When tetragonal FeCu(110) surface (P4/mmm) (7.0 Å slab) is calculated with LDA (VWN), the density of states within about 0.2 eV of the Fermi level is 0.929 states/eV per atom, the spin polarisation near the Fermi level is -55.57 % and the largest spin moment on one atom is 2.729 μB. When Nb(Ta)⁰ in tetragonal Ta2NbC3 (I4/mmm) (cell size N_atoms = 30) is calculated with DFT-PBE, the mean outward shift of the defect site's first shell of neighbours is 0.015 Å and the largest shift of a host atom is 0.020 Å. We ran DFT-PBEsol on orthorhombic ordered Zr0.25Ti0.75N (Cmmm) and found that its computed band gap is 0.00 eV. We ran DFT-PBE on orthorhombic lanthanum dititanate (Cmc21) and found that its lattice constant a is 3.896 Å, its lattice constant b is 25.84 Å and its lattice constant c is 5.686 Å. When orthorhombic HfZrTi2O8 (C222) is calculated with r²SCANh, the computed band gap is 3.44 eV. We ran PET-OMat-S (machine-learned potential) on V(As)⁰ (site 4 of 8) in monoclinic As4P (Cm) (supercell of 30 atoms, under phosphorus-rich conditions) (remark: doubtful: it includes the strain energy of another functional's geometry) and found that its formation energy is 1.06 eV. When monoclinic CsGaSe3(010) surface (P21/c) (19.2 Å slab) is calculated with DFT-PBEsol, the electron affinity is 2.55 eV. When zinc oxide (ZnO) is calculated with HSE06@PBE, the computed smallest direct gap is 2.576 eV. Experiment gives it a band gap of 3.3 eV (hexagonal).